DFT results

[r²SCAN] monoclinic magnesium zirconium nitride (MgZr5N6) (C2/m, #12): Zr 4d PDOS per atom integrated over occupied states = 2.4, occupied Zr 4d band center relative to the Fermi level = -4.24 eV, N 2p PDOS per atom integrated over occupied states = 4.2, occupied N 2p band center relative to the Fermi level = -4.87 eV
[r2SCAN+U] monoclinic zinc manganese fluoride (ZnMnF4) (C2/c, #15): magnitude of the Mn quadrupole coupling constant = 45.8 MHz, highest NQR transition frequency for Mn = 12.9 MHz
[r2SCAN+U] triclinic lithium magnesium nickel oxide (Li3MgNi3O8) (P1, #1): electron density-of-states effective mass = 2.7 m_0, effective density of states in the conduction band at room temperature = 1.1e+20 per cm³, separation between the lowest conduction band and the next one of the same spin = 0.47 eV, exchange splitting between the conduction band minima of the two spin channels = 0.31 eV, hole effective mass mh* = 2.3 m_0, m*_DOS,h = 3.0 m_0
[HSE06] tetragonal cesium copper mercury chloride (Cs2CuHgCl6) (I4/mmm, #139): largest absolute integrated magnetization in any Cu atomic sphere = 0.63 μ_B
[HSE06] trigonal BaMn(PO4)2 (P-3, #147): calculated VBM–CBM gap = 3.60 eV
[r²SCAN] LaNi2Ir (R3m): intensity reflection coefficient at 450 nm = 51 %, intensity reflection coefficient at 550 nm = 55 %, intensity reflection coefficient at 633 nm = 60 %, intensity reflection coefficient at 650 nm = 61 %
[r²SCAN] tetragonal silver scandium indium selenide (Ag2ScInSe4) (I-4, #82): r2SCAN band gap without spin-orbit coupling = 1.60 eV
[r²SCAN] orthorhombic intermetallic TaNb14Pt (Cmmm, #65): E_form = -0.11 eV atom⁻¹
[r²SCAN] tetragonal barium nickel arsenide (BaNi6As2) (P4/mmm, #123): Ba 5d partial density of states at the Fermi level per eV per Ba atom = 0.25, Ni 3d partial density of states at the Fermi level per eV per Ni atom = 0.96, As 4s partial density of states at the Fermi level per eV per As atom = 0.016, As 4p partial density of states at the Fermi level per eV per As atom = 0.38
[r2SCAN+U] monoclinic VP4O12 (P21, #4): average vanadium spin moment with its induced spin polarisation included = 1 μ_B
[r²SCAN] monoclinic nickel germanide (Ni7Ge8) (P2/m, #10): atomic volume = 13.6 A^3/atom
[r²SCAN] Ag5Zn (Cm): Re εr at 633 nm wavelength = -22, ε″(633 nm) = 6.8
[r2SCAN+rVV10] monoclinic BaAg2GeSe2S2 (C2, #5): electron density-of-states effective mass = 0.50 m_0, effective density of states in the conduction band at room temperature = 8.8e+18 per cm³, gap to the next-higher conduction band = 1.53 eV, hole effective mass mh* = 0.43 m_0, m*_DOS,h = 0.44 m_0, effective valence band density of states (300 K) = 7.3e+18 per cm³
[r²SCAN] hexagonal calcium manganese nitride (Ca6MnN5) (P63/mcm, #193): electron effective mass in the ab plane = 2.5 m_0, electron effective mass along [001] = 9.6 m_0
[r²SCAN] hexagonal ordered Hf0.5Ti0.5Sb0.5As0.5 (P63mc, #186): bulk modulus B0 = 115 GPa
[r²SCAN] monoclinic GaPO4·H2O (C2/c, #15): average Bader charge of Ga = 2.10 e, average Bader charge of H = 0.67 e, average Bader charge of P = 3.90 e, average Bader charge of O = -1.47 e